Calculated properties

The reaction Sn (second layer) + Si (top layer) → Sn (top layer) + Si (second layer) (direct exchange between the top two layers; the two bonded atoms swap places directly, with no adatom or vacancy to help) on Si(001)-(2×1)-H surface (2.36 nm² supercell) was studied in transition-state theory on r²SCAN+rVV10 (remark: not checked against measurements), where its log10 of the rate constant in s⁻¹ at 400 °C equals -8.9, its log10 of the rate constant in s⁻¹ at 600 °C equals -3.7, its log10 of the rate constant in s⁻¹ at 800 °C equals -0.3 and its log10 of the rate constant in s⁻¹ at 1000 °C equals 1.9.
The reaction O-H* + BBr3 → O-BBr2* + HBr (first ligand exchange) on SiO$_2$(101) surface (α-cristobalite) bearing 4.9 OH/nm² as single silanols (1.63 nm² supercell) was studied in transition-state theory on ωB97M-V//r²SCAN+rVV10 with a CCSD(T) cluster correction (remark: r2SCAN+rVV10 missed its lab check on barriers), where its log10 of the rate coefficient in s⁻¹ for crossing the barrier out of the adsorbed state at 400 °C equals 10.0.
Within transition-state theory on HSE06-D3(BJ)//r²SCAN+rVV10, the reaction GaCH3* → Ga* + CH3* (decomposition of an adsorbed fragment; the group's CH3 moves to a surface Si atom that is two bonds from its site) bridging the two atoms of one dimer (Si and Si) on Si(001)-(2×1), bare except at the reaction site (2.36 nm² supercell) (remark: r2SCAN+rVV10 missed its lab check on barriers; the surface rearranged as it relaxed) is found to have a log10 k (s⁻¹) for barrier crossing from the initial state of the path, 400 °C of 5.2, a log10 k (s⁻¹) for barrier crossing from the initial state of the path, 600 °C of 6.8, a log10 k (s⁻¹) for barrier crossing from the initial state of the path, 800 °C of 7.9 and a log10 k (s⁻¹) for barrier crossing from the initial state of the path, 1000 °C of 8.6.
Within transition-state theory on rev-vdW-DF2//r²SCAN+rVV10, the reaction CH3* + H* → CH4(g) (recombinative desorption) at the two atoms of the upper terrace's last dimer (Si-CH3 and Ge-H) on otherwise clean Si(001)-2×1 with rebonded SB steps (4.73 nm² cell) (remark: r2SCAN+rVV10 missed its lab check on barriers; a structure isn't fully relaxed; the steps were kept buckled, though a level form with spins is lower in some methods) is found to have a log10 of the rate constant in s⁻¹ at 400 °C of -3.1, a log10 of the rate constant in s⁻¹ at 600 °C of 0.7, a log10 of the rate constant in s⁻¹ at 800 °C of 3.1 and a log10 of the rate constant in s⁻¹ at 1000 °C of 4.8.
Within transition-state theory on HSE06-D3(BJ)//r²SCAN+rVV10, the reaction SbH3(g) → SbH2* + H* (dissociative adsorption) at neighbouring atoms of two dimers in one row (bare Ge and bare Ge) on clean Ge(001)-2×1 (2.56 nm² cell) (remark: r2SCAN+rVV10 missed its lab check on barriers; a barrierless path may exist) is found to have a log10 of the rate coefficient in s⁻¹ for crossing the barrier out of the adsorbed state at 300 °C of 9.4, a log10 of the rate coefficient in s⁻¹ for crossing the barrier out of the adsorbed state at 400 °C of 9.8 and a log10 of the rate coefficient in s⁻¹ for crossing the barrier out of the adsorbed state at 500 °C of 10.1.
The reaction SiH2(g) + H* → SiH3* (insertion in a surface bond) at a surface Si atom at a step's edge on hydrogen-covered (000$\bar{1}$) face of 4H-SiC with bilayer-high surface steps (2.62 nm² supercell) was studied in transition-state theory on ωB97M-V//r²SCAN+rVV10 with a CCSD(T) cluster correction (remark: not checked against measurements), where its log10 of the rate coefficient in s⁻¹ for crossing the barrier out of the adsorbed state at 1100 °C equals 11.6, its log10 of the rate coefficient in s⁻¹ for crossing the barrier out of the adsorbed state at 1350 °C equals 11.7 and its log10 of the rate coefficient in s⁻¹ for crossing the barrier out of the adsorbed state at 1600 °C equals 11.8.
Within transition-state theory on r²SCAN+rVV10, the reaction O-H* + O-ZnEt* → (O)2Zn* + C2H6 (later ligand exchange; following O-H* + ZnEt2 → O-ZnEt* + C2H6; the grafted Zn is bonded to one O and one OH of the surface) on hydroxylated wurtzite ZnO(0001) with 5.6×10¹⁴ cm⁻² bridging OH groups (1.08 nm² supercell) (remark: this method missed its lab check on barriers; may be largely strain; the polar slab has an unscreened field) is found to have a log10 of the rate constant in s⁻¹ at 100 °C of -6.2, a log10 of the rate constant in s⁻¹ at 200 °C of -2.4, a log10 of the rate constant in s⁻¹ at 300 °C of 0.1 and a log10 of the rate constant in s⁻¹ at 400 °C of 1.9.
The etch step (*N)SiF3 + HF(g) + NH3(g) → *NH + NH3(g) + SiF4(g) (HF breaking the last Si-N back bond, with NH3 as the proton's relay; once the site has reacted with 2 HF; the site also has a dative bond to *NH2) on amorphous Si$_3$N$_4$ surface terminated with 4.3 NH$_2$ and 4.3 NH per nm² (initial coordination shell of Si: three F at 1.61, 1.61 and 1.63 Å, two N at 1.73 and 2.15 Å, rupture of the 1.73 Å bond, supercell area 1.16 nm²) was studied in transition-state theory on HSE06-D3(BJ)//r²SCAN+rVV10 (remark: r2SCAN+rVV10 missed its lab check on barriers; a higher saddle may lie on the way; its edge-sharing tetrahedra may be unusually reactive; one patch of a glass that a learned potential made; one site of one small amorphous model; the surface is metastable, as it has a lower form), where its common logarithm of the rate coefficient in s⁻¹ for crossing the barrier from the adsorbed state at 25 °C equals -7.8, its common logarithm of the rate coefficient in s⁻¹ for crossing the barrier from the adsorbed state at 250 °C equals 0.5 and its common logarithm of the rate coefficient in s⁻¹ for crossing the barrier from the adsorbed state at 600 °C equals 5.0.
Within transition-state theory on RPBE//r²SCAN+rVV10, the reaction Cl* + H* → HCl(g) (recombinative desorption) at neighbouring atoms of two dimers in one row (Si-Cl and Si-H) on otherwise clean Si(001)-2x1, the first atom's dimer partner being one Sb atom (2.36 nm² supercell) (remark: r2SCAN+rVV10 missed its lab check on barriers; the products lie above the transition state; the saddle may be that of another motion) is found to have a log10 of the rate constant in s⁻¹ at 400 °C of -3.7, a log10 of the rate constant in s⁻¹ at 600 °C of 0.3, a log10 of the rate constant in s⁻¹ at 800 °C of 2.9 and a log10 of the rate constant in s⁻¹ at 1000 °C of 4.6.
Within transition-state theory on ωB97M-V//r²SCAN+rVV10, the reaction CH3* → CH2* + H* (decomposition of an adsorbed fragment; the group's H moves to a surface C atom that is bonded to its site) at the two atoms of one dimer (C-CH3 and bare C) on otherwise H-covered diamond(001)-2×1 (1.01 nm² supercell) (remark: r2SCAN+rVV10 missed its lab check on barriers) is found to have a log10 of the rate constant in s⁻¹ at 700 °C of 4.6, a log10 of the rate constant in s⁻¹ at 900 °C of 6.0 and a log10 of the rate constant in s⁻¹ at 1100 °C of 7.0.
The etch step *MoO2 + *F → MoO2F(g) (the Mo is an adatom, and takes F from the terrace) on Mo(110) bearing 3.6 terrace F per nm² (1.12 nm² supercell) was studied in transition-state theory on RPBE//r²SCAN+rVV10 (remark: not checked against measurements; a higher saddle may lie on the way; the products lie above the transition state), where its log10 of the rate constant for crossing the barrier (in s⁻¹) at 25 °C equals -3.6, its log10 of the rate constant for crossing the barrier (in s⁻¹) at 250 °C equals 3.4 and its log10 of the rate constant for crossing the barrier (in s⁻¹) at 600 °C equals 7.2.
The reaction PH2* → PH* + H* (decomposition of an adsorbed fragment; the group's H moves to a surface Si atom that is two bonds from its site, and its P atom bonds to a surface Si atom that is two bonds from its site) at the two atoms of one dimer (Si-PH2 and Si-H) on otherwise uncovered Si(001)-2×1 surface, one P atom buried just below the reacting site (2.36 nm² supercell) was studied in transition-state theory on HSE06-D3(BJ)//r²SCAN+rVV10 (remark: r2SCAN+rVV10 missed its lab check on barriers; a bare dimer is flat rather than buckled in some state), where its log10 of the rate constant in s⁻¹ at 400 °C equals 6.6, its log10 of the rate constant in s⁻¹ at 600 °C equals 7.9, its log10 of the rate constant in s⁻¹ at 800 °C equals 8.8 and its log10 of the rate constant in s⁻¹ at 1000 °C equals 9.4.